| crystal | space group | system | theory | remark | formation energy [eV] |
|---|---|---|---|---|---|
| trigonal ordered SnSSe0.5Te0.5 | P3m1 | Se_S (q = 0) defect (site 1 of 4), 36-atom supercell, elemental reference states | optB88-vdW | - | 0.22 |
| MgZn4O5 | Cm | neutral Mg-on-Zn antisite (site 1 of 4), 30-atom cell, from the pure elements | r²SCAN | doubtful: it includes the strain energy of another functional's geometry | -2.52 |
| Li3Mg3Hg2 | P-6m2 | neutral Li-on-Mg antisite, 24-atom cell, from the pure elements | GGA-PBE | doubtful: it includes the strain energy of another functional's geometry | -0.20 |
| In5AlN6 | P3m1 | neutral Al interstitial, 36-atom cell, from the pure elements | GGA-PBEsol | - | 2.26 |
| orthorhombic ordered Zr0.5Ti0.5N | Cmmm | V_Ti (q = 0) defect (site 2 of 2), 32-atom supercell, elemental reference states | GGA-PBEsol | doubtful | 3.61 |
| cubic Cu7Ni | Fm-3m | V_Cu (q = 0) defect (next to 12 Cu), Ni-rich limit, 32-atom supercell | MACE-MPA-0 (machine-learned potential) | - | 1.02 |
| tetragonal ordered Mg0.25Cd0.25Hg0.25Zn0.25Te | I-4 | V_Cd (q = 0) defect, 32-atom supercell, elemental reference states | RPBE | doubtful: it includes the strain energy of another functional's geometry | 1.65 |
| half-Heusler LuNiSb | F-43m | O_i (q = 0) defect, 24-atom supercell, elemental reference states | GGA-PBE | - | -1.33 |